When InGaPSb in R3m is calculated with DFT (PBE), the average DOS within approximately ±0.2 eV of the Fermi level is 0.153 states/eV per atom and the mean Fermi speed is 3.620 10⁵ m/s.

When Zn$_4$LaCe in No. 44 is calculated with DFT (PBEsol) (remark: doubtful), the average DOS within approximately ±0.2 eV of the Fermi level is 1.533 states/eV per atom and the near-E$_F$ spin polarization is 30.87 %.

When an isolated sheet of MoZrS$_4$ (+2% biaxial strain in its plane) is calculated with DFT (PBEsol), the average DOS within approximately ±0.2 eV of the Fermi level is 0.616 states/eV per atom, the strain energy is 9.946 meV/atom and the average in-plane stress σ$_{2D}$ (+ tensile, − compressive) is 2.479 N/m.

We ran DFT (PBE) on Zn$_3$B$_2$Ge$_3$C$_2$ in No. 187 (remark: doubtful) and found that its average DOS within approximately ±0.2 eV of the Fermi level is 0.196 states/eV per atom.

We ran AM05 on Sn$_2$NaAs$_2$ in No. 166 and found that its average DOS within approximately ±0.2 eV of the Fermi level is 0.314 states/eV per atom.

When AuScGe in No. 186 (+1% biaxial strain in the (11-20) plane) is calculated with PBEsol+SOC (remark: doubtful: the average over energy may be far from the value at the Fermi level itself, and can even change the other way), the average DOS within approximately ±0.2 eV of the Fermi level is 0.334 states/eV per atom.

When hexagonal niobium diboride (at 5 GPa) is calculated with DFT (PBEsol), the average DOS within approximately ±0.2 eV of the Fermi level is 0.335 states/eV per atom and the mean Fermi speed is 8.302 10⁵ m/s.

When TaTi in No. 65 (+2.4% uniaxial strain along [100], other dimensions held) is calculated with DFT (PBEsol), the average DOS within approximately ±0.2 eV of the Fermi level is 1.890 states/eV per atom and the mean Fermi speed is 3.363 10⁵ m/s.